First-principles data

gas-phase DI process e⁻ + CF3OO → 2e⁻ + CF3⁺ + O2, parent molecule: trifluoromethylperoxyl radical
functional: ωB97M-V//ωB97X-D3(BJ)
remark: not checked against measurements
reaction threshold energy from thermochemistry at 0 K: 10.64 eV

Si substituting for Al at the Σ3 (111)[1-10] symmetric tilt grain boundary in CsCl-type NiAl, 1.76 solute atoms per nm²
functional: r2SCAN
remark: not checked against measurements
energy of segregation from the same kind of site in bulk NiAl to the most stable site (negative if bound): -0.17 eV

ionizing collision of an electron with a free HfO(OH)2 molecule producing Hf(OH)2 + O⁺ + 2e
functional: CCSD(T)//ωB97X-D3(BJ)
remark: not checked against measurements
reaction threshold energy from thermochemistry at 0 K: 20.30 eV

α-Al2O3 (R-3c), Si on Al's site, charge 0, spin 1/2, about C3 symmetry, nucleus: O with 1 Si at 1.73 Å and 3 Al at 1.88 to 2.10 Å, 1.73 Å from the atom with the most spin, mean of 3 alike
functional: DD-PBE0 on HSE06 geometries
remark: this charge is never the stable one
¹⁷O isotropic hyperfine coupling constant: -91.9 MHz
¹⁷O dipolar hyperfine coupling T (A∥ = a_iso + 2T): -7.68 MHz
net spin within the atom's Voronoi cell: 0.050 electrons

adsorbed ZnCl2 on a bare β-Ga2O3 (010) surface, coverage 0.73 per nm², reacted: split into ZnCl (on Ga and O) and Cl (on Ga), 1 Zn-Cl bond opened
functional: HSE06-D3//r²SCAN+rVV10
remark: not checked against measurements; the surface is metastable, as it has a lower form; other products may be lower
reactive adsorption energy relative to the gas-phase molecule (negative = exothermic): -3.37 eV

zinc-blende SiGe (F-43m), P on Si's site next to interstitial H, an ordered alloy, charge +1, spin 1/2, about C3v symmetry, nucleus: Ge with 4 Si at 2.39 to 2.40 Å, 8.27 Å from the atom with the most spin, mean of 3 alike
functional: r²SCAN on HSE06 geometries
remark: this charge is never the stable one
net spin within the atom's Voronoi cell: 0.007 electrons

the gas-phase reaction SiH3CH3 → SiH2CH3 + H
functional: a collision-limit estimate on CCSD(T)//PBE0-D3(BJ) with Lindemann falloff
remark: not checked against measurements
upper-limit log10 k (k in s⁻¹) at 300 °C with 100 Pa of N2 as bath gas: -18.1

the reaction CH2CH* → C2H2* + H* on Si-terminated TiSi(210) (axes b < c < a)
functional: harmonic transition-state theory on optB88-vdW//rev-vdW-DF2
remark: the same calculation in rev-vdW-DF2 missed its lab check on barriers
log10 of the rate constant of the forward reaction in s⁻¹ at 200 °C: 4.9
log10 of the rate constant of the forward reaction in s⁻¹ at 300 °C: 6.3
log10 of the rate constant of the forward reaction in s⁻¹ at 400 °C: 7.2
common logarithm of the rate constant of the back reaction in s⁻¹ per site, at 300 °C and unit coverages: 6.6

zinc oxide, nitrogen interstitial, charge +2, spin 1/2, about Cs symmetry, nucleus: N with 2 O at 1.33 to 1.36 Å and 1 Zn at 1.97 Å, part of the defect and with the most spin
functional: HSE06
remark: this charge is never the stable one
a_iso(¹⁴N): 44.9 MHz
¹⁴N dipolar HFCC A_dip (A∥ = A_iso + 2A_dip): 41.1 MHz
¹⁴N nuclear quadrupole coupling constant: 5.07 MHz
EFG asymmetry parameter η: 0.41
net spin within the atom's Voronoi cell: 0.660 electrons
s-projected spin magnetization within the atom's PAW sphere: 0.024 electrons

the gas-phase ion-pair formation e⁻ + TaF5(SMe2) → TaF4(SMe2)⁺ + F⁻ + e⁻
functional: r²SCAN-D4//ωB97X-D3(BJ)
remark: not checked against measurements
reaction threshold energy from thermochemistry at 0 K: 9.27 eV

tetragonal barium titanate, cobalt interstitial
functional: HSE06
remark: the perfect host is probably unstable at 0 K; this charge state isn't settled
Co–O nearest-neighbour bond length for charge +5: 1.76 Å
Co–O nearest-neighbour bond length for charge +3: 1.81 Å
Co–O nearest-neighbour bond length for charge +2: 1.85 Å
Co–O nearest-neighbour bond length for charge +1: 1.94 Å

F on O's site in amorphous In-Ga-Zn oxide (In:Ga:Zn = 2:1:2), at an O site originally bonded to Ga at 1.80 Å, Zn at 1.96 Å, In at 2.10 Å
functional: HSE06 (relaxed in HSE06)
remark: a learned potential made the glass; not checked against measurements; one site in one model
energy change on filling the oxygen vacancy from ½F2 (charge 0 before and +1 after, Fermi level at the conduction band edge, negative if favourable): -3.78 eV
energy change on filling the oxygen vacancy from ½F2 (charge +2 before and +1 after, Fermi level at the conduction band edge, negative if favourable): -4.33 eV

amorphous Si3N4, reaction Si-N + H2S → Si-SH + H-N of one molecule with one Si-N bond, at one 1.74 Å bond picked as typical, with the attacked Si bonded to 4 N, and the leaving N to 3 Si at angles of 109° and 130° to the bond
functional: transition-state theory on r²SCAN+rVV10
remark: not checked against measurements; a learned potential made the glass; other bonds change too; includes the molecule's move from another atom, where it may react more easily; the attacked bond doesn't fully break; no tunnelling or back reaction
lg A at 25 °C (prefactor A in s⁻¹, incl. ZPVE contribution): 15.4
log10 of the rate constant in s⁻¹ from the pre-reaction complex at 400 °C: 7.4
lg A at 400 °C (prefactor A in s⁻¹, incl. ZPVE contribution): 14.3
log10 of the rate constant in s⁻¹ from the pre-reaction complex at 900 °C: 10.0
lg A at 900 °C (prefactor A in s⁻¹, incl. ZPVE contribution): 13.9

gas-phase dissociative ionization e⁻ + tBu-amd → CH3C(N)NC(CH3)3⁺ (rearranged) + tBu + 2 e⁻, parent molecule: the neutral radical of the N,N'-di-tert-butylacetamidinato ligand
functional: ωB97M-V//ωB97X-D3(BJ)
remark: not checked against measurements
reaction threshold energy from thermochemistry at 0 K: 8.57 eV

wurtzite ZnO with Na on 4.17% of the cation sites and B on 4.17% of the cation sites, stress-free, one quasi-random Zn44Na2B2O48 cell, single domain
functional: LDA
remark: not checked against measurements
C11: 214 GPa
C12: 132 GPa
C13: 118 GPa
C33: 235 GPa
C44: 39 GPa

a-InGaZnO4 (low density, 4.75 g/cc), O atom (bonded to 1 In and 2 Zn; 2.59 Å from the defect) at interstitial H (charge +1; as a hydroxyl; nearest metals Zn at 2.4 Å, In at 2.5 Å, Zn at 2.6 Å, Ga at 3.3 Å and Ga at 3.7 Å)
functional: LAK on r²SCAN geometries
remark: such values missed their lab check; a learned potential made the glass
¹⁷O quadrupolar coupling constant C_Q: 4.39 MHz

gaseous SnMe(NH2)2, name: diamido(methyl)tin
functional: ωB97X-D3(BJ)
ZPE correction: 2.343 eV

low-density non-crystalline SiO2, one NH3 molecule, at one supercell's bottleneck, ringed by 9 Si and 9 O atoms and centred 2.26 Å from the nearest atom of the empty host, with a closest H–O contact of 2.16 Å
functional: rev-vdW-DF2 on r²SCAN+rVV10 geometries
remark: not checked against measurements; the glass is a bond-switching model; a lower path may be missing
E_a for permeation (highest transition state on the easiest route through the glass vs. the free gas): 0.32 eV
overall diffusion barrier along the optimal minimum-energy path (MEP) through the glass, referenced to the lowest-energy site: 1.02 eV

Cu2Al3 (P-3m1, trigonal), geometry optimized at the r²SCAN level
functional: LAK + Boltzmann transport with a constant mean free path
remark: not checked against measurements
transverse ordinary magnetoresistance Δρ/ρ_0 (three-axis mean, B × mean free path = 100 T·nm): 0.89 %
transverse ordinary magnetoresistance Δρ/ρ_0 (three-axis mean, B × mean free path = 1000 T·nm): 27 %
orbital Δρ_∥/ρ_0 averaged over three axes at Bℓ = 100 T·nm: 0.48 %
orbital Δρ_∥/ρ_0 averaged over three axes at Bℓ = 1000 T·nm: 16 %

HF-treated amorphous HfO2 (bare before treatment, 7.5 HF/nm² adsorbed), 1.20 nm² supercell
functional: r²SCAN+rVV10
remark: a rebuilt layer, which a real surface needn't reach; from a provisional projection; one patch of a glass that a learned potential made
bond-averaged ICOHP before surface treatment for the retained back bonds to oxygen of a raised surface hafnium atom binding 4 added F: -6.46 eV
average ICOHP of the intact Hf–O back bonds after modification for a lifted surface Hf atom bonded to 4 added F: -3.69 eV

interstitial O in a non-crystalline In-Ga-Zn mixed oxide (In:Ga:Zn = 1:3:6 by moles of metal), peroxo species when q = 0, r(O–Zn) = 1.92, 1.95, 2.24 Å and, for the partner atom, r(O′–Zn) = 1.98, 2.10 Å
functional: HSE06 (relaxed in HSE06)
remark: a learned potential made the glass; not checked against measurements, and a related check on crystals missed; one site in one model; includes a lasting rearrangement of the glass
effective Hubbard correlation energy U of the defect: -0.90 eV

δ-phase ZnCl2(100), reaction Zn* + 2 Cl* + 2 CH3CN(g) → Zn vacancy + ZnCl2(CH3CN)2(g) at a top Zn atom (originally bonded to 4 Cl), 1.82 nm² supercell
functional: rev-vdW-DF2//r²SCAN+rVV10
remark: not checked against measurements
overall reaction energy per removed atom: 1.25 eV

gaseous GeH3(iPr), name: isopropylgermane
functional: ωB97X-D3(BJ)
ZPE correction: 3.199 eV

bare Cu(100), Cl atom (bonded to 4 Cu of the surface) of reacted MoO2Cl2 (split into ClMoO2 (on Cu) and Cl (on Cu)), coverage 0.99 per nm²
functional: r²SCAN+rVV10
remark: other products may be lower
shortest Cl–Cu bond length to the surface: 2.41 Å
maximum bond length r_max(Cl–Cu_surf): 2.45 Å
vertical offset Δz from the highest non-H atom of the pre-adsorption surface: 1.7 Å

interstitial O in a stack of amorphous HfO2 between TaN(001) electrodes with 4.8 more O per nm², 3.2 Å inside the electrode from interface 1, 8.0×10¹³ per cm²
functional: PBEsol
remark: one site in one model; includes a wider rearrangement of the stack; not checked against measurements
formation energy with the electron reservoir at the electrode Fermi level and O2 molecules as the atomic reservoir: -1.54 eV

intermediate in the aqueous oxidation of the Si-Ge bond of Si(GeH3)3-GeH3 (a cluster model of SiGe) by HO2⁻, 3 further explicit waters, etchant at 1 mol/L, multistep oxidation; at this point: adduct
functional: B3LYP-D4/C-PCM
Si–Ge_LG distance (LG: leaving group): 2.407 Å
internuclear separation R(Si–O) of the new bond: 1.901 Å
angle subtended at the central atom by the added group and the leaving group: 86 degrees

electron-induced dipolar dissociation of gaseous NbCl3 into Cl⁻ and NbCl2⁺
functional: CCSD(T)//ωB97X-D3(BJ)
remark: not checked against measurements
reaction threshold energy from thermochemistry at 0 K: 8.86 eV

a-Al2O3-coated a-Si3N4, O atom (bonded to 1 Si at 1.66 Å and 1 Al at 1.82 Å with an angle of 129°; 1.1 Å into the amorphous Si3N4 from the interface) in a stack
functional: HSE06
remark: one small model of the interface
ground-state intrinsic atomic orbital (IAO) charge on the oxygen atom: -0.93 e

polar orthorhombic (Pca21) Hf0.5Zr0.5O2 with Al on 6.25% of the cation sites, Ga on 6.25% of the cation sites and compensating vacancies on 3.12% of the O sites, stress-free, one quasi-random Hf14Zr14Al2Ga2O62 cell, uniform polarization reversal through the tetragonal structure
functional: r²SCAN+rVV10
remark: not checked against measurements; the polar phase is strongly distorted; the tetragonal structure is distorted; the reversed state isn't stable
barrier to reach the tetragonal phase: 14.5 meV per formula unit

Zn/Zr co-substituted wurtzite AlN with cation-site fractions of 4.17% Zn and 4.17% Zr, fully relaxed, single Al44Zn2Zr2N48 SQS
functional: HSE06
clamped static relative permittivity perpendicular to the c axis: 8.20
static dielectric constant along c at fixed strain: 10.05

the gas-phase dissociation Ta(SiMe3)Cl4 → TaCl4 + SiMe3
functional: r²SCAN-D4//ωB97X-D3(BJ)
remark: not checked against measurements
bond dissociation energy (BDE) at 0 K: 1.99 eV

the gas-phase reaction ZnHEt → ZnH + Et
functional: ωB97M-V//PBE0-D3(BJ)
remark: this method missed its lab check
BDE at 298 K: 281.9 kJ/mol
ΔG (298 K, 1 bar): 234 kJ/mol
ΔG (500 K, 1 bar): 201 kJ/mol
ΔG (700 K, 1 bar): 169 kJ/mol